Computed values

Crystal & Symmetry & Case & Functional & Remark & Workfunction [eV] \\
\hline
RuRh$_2$Co(110) slab & P4/mmm, tetragonal & 5.6 Å thick layer & DFT (LDA) & - & 5.25 \\
Pd5Te & C2/m & (010) surface, 7.9 Å film & MS-B86bl & - & 4.26 \\
Ti$_4$NiAl$_7$(001) slab & Immm, orthorhombic & 6.0 Å thick layer & hybrid DFT (HSE06) & - & 4.40 \\
Pd$_6$Al$_5$(001) slab & Immm, orthorhombic & 6.4 Å thick layer & HISS & - & 4.85 \\
Zn$_6$InGa$_8$(0001) slab & R-3, rhombohedral & 9.4 Å thick layer & DFT (r2SCAN) & - & 4.14 \\
La$_3$RhNi$_2$Sn$_3$(10-10) slab & P-62m, hexagonal & 19.2 Å thick layer & hybrid DFT (HSE06) & - & 2.61 \\
La$_6$ZnBi$_2$(10-10) slab & P-62m, hexagonal & 22.4 Å thick layer & hybrid DFT (HSE06) & - & 2.72 \\
ZrCu$_2$Si$_2$(100) slab & I4/mmm, tetragonal & 7.4 Å thick layer & DFT (PBEsol) & - & 4.66 \\
Zr$_6$VGa$_2$(10-10) slab & P-62m, hexagonal & 13.0 Å thick layer & hybrid DFT (HSE06) & - & 3.57 \\
Mg$_3$Y$_2$Au$_4$(10-10) slab & P-3m1, trigonal & 16.4 Å thick layer & DFT (r2SCAN) & doubtful: the cells may differ in a second way, such as a distortion that only some of them made, so their differences needn't come from the stated change & 3.44 \\
RuTlTeO$_6$(11-20) slab & P312, trigonal & 7.9 Å thick layer & mTASK & doubtful & 5.82 \\
L12 UIr$_3$(111) slab & - & 4.6 Å thick layer & r²SCAN+SOC & - & 3.97 \\
Pd$_7$Cu$_4$In(001) slab & P-1, triclinic & 13.2 Å thick layer & hybrid DFT (HSE06) & - & 4.77 \\
La2HfZrPt2 & Ibam & (001) surface, 4.7 Å film & HISS & - & 2.71 \\
Sc$_2$HfPd$_3$Ge$_3$(110) slab & Amm2, orthorhombic & 3.7 Å thick layer & DFT (PBEsol) & - & 3.89 \\
TiCoGe & - & film, in (10-10) orientation,, thickness t ≈ 10 Å (ordered-cell indices), Pd substitution at the outermost Co sites & DFT (PBEsol) & - & 4.84 \\
Ti$_2$Nb$_3$N$_5$(110) slab & I4/mmm, tetragonal & 6.5 Å thick layer & DFT (PBEsol) & - & 3.09 \\
Ti$_6$WIr$_5$(010) slab & Cmmm, orthorhombic & 19.3 Å thick layer & DFT (r2SCAN) & - & 4.54 \\
Sc$_2$NiAl$_4$Ge$_2$(001) slab & I4/mmm, tetragonal & 9.3 Å thick layer & HSEsol & - & 3.28 \\
WMoSeTe$_3$ & - & bismuth incorporated on the tellurium sublattice ($\mathrm{Bi_{Te}}$) (site 1 of 3) in a sheet, substituted fraction x = 1/18 & DFT (PBEsol) & doubtful & 4.94 \\
TiRu$_6$Al$_5$(010) slab & Cmmm, orthorhombic & 6.3 Å thick layer & optPBE-vdW & - & 4.84 \\
Sc$_2$RuNi(110) slab & Fm-3m, cubic & 4.4 Å thick layer & DFT (PBEsol) & - & 3.71 \\
Ba3Pd2Ge4 & - & (110) film, about 8 Å thick (on the ordered crystal's own axes), with Ni for the outermost Pd & DFT (r2SCAN) & - & 3.05 \\
Co8Au & I4/mmm & (001) surface, 7.1 Å film & hybrid DFT (HSE06) & doubtful: the run may have ended in a false, metastable or unconverged electronic or spin state & 4.28 \\